First-principles data

We ran vdW-DF-cx on rhombohedral Y2N (R-3m) and found that its magnetization M is 0.0 μB per atom. We ran DFT-r2SCAN on tetragonal Cu3GeS4 (I-42m) and found that its magnetization M is 0.0 μB per atom. We ran DFT-r2SCAN on hexagonal Hf2ZrO (P6_3/mmc) and found that its magnetization M is 0.0 μB per atom. When monoclinic Bi3AsTe6 (Pm) is calculated with r2SCAN+rVV10, the magnetization M is 0.0 μB per atom. When monoclinic ScNb3O9 (P2_1/m) is calculated with DFT-r2SCAN, the magnetization M is 0.0 μB per atom. When tetragonal BaIr2Ga2 (P4/nmm) is calculated with DFT-r2SCAN, the magnetization M is 0.0 μB per atom. When tetragonal Pt2Sn (I4/mmm) is calculated with DFT-r2SCAN, the magnetization M is 0.0 μB per atom. When rhombohedral Ce6VO12 (R-3) is calculated with DFT-r2SCAN, the magnetization M is 0.3 μB per atom.